First-principles data

r²SCAN predicts that Zr5Cu6 (space group Cmmm) has a bulk modulus B0 of 123 GPa.

r²SCAN predicts that lanthanum dititanate (space group Cmc21) has a bulk modulus B0 of 141 GPa.

r²SCAN gives CuCd2GaTe4 (space group I-4) a net spin moment of 0.00 μB/atom.

r²SCAN gives Mg2GaSbO6 (space group R3) (temperature: 300) a κph ∥ c (300 K, BTE, r2SCAN) of 10.32 W/(m·K).

the Boltzmann equation for a metal (on r2SCAN's electron-phonon coupling, with PBEsol's spin-orbit correction) predicts that Sc3AsTe2 (space group R-3m) (spin-orbit: if heavy) has a phonon-limited electrical resistivity at 300 K of 38.12 uOhm cm, a r2SCAN electron-phonon resistivity at 300 K in the lowest-resistivity direction, including any SOC correction of 34.15 uOhm cm, a resistivity along the most resistive direction divided by that along the least resistive (r²SCAN, any spin-orbit correction included) of 1.45, an electron MFP at 300 K (r²SCAN, incl. SOC correction if any) of 4.9 nm, a Drude relaxation time at 300 K (r2SCAN, with any spin-orbit correction) of 11.8 fs and an electrical resistivity of a square nanowire 8 nm wide at 300 K (r2SCAN, with any SOC correction) of 50.7 uOhm cm.

r²SCAN predicts that the (001) surface of RaZr2O5 (space group C2/m) has a surface energy of 0.82 J/m2.

r2SCAN+U gives Sr3GaWO7 (space group I4mm) a crystallographic density Dx of 6.49 g/cm3 and a ΔE vs. competing phases of 47 meV per atom.

Boltzmann equation in the hybrid HSE06 gives V2Si2O7 (space group P-1) a wave-like tunneling fraction of κL at 300 K from the Boltzmann transport equation with HSE06 of 7.07 % and a mean relative phonon linewidth at 300 K (HSE06) of 2.5 %.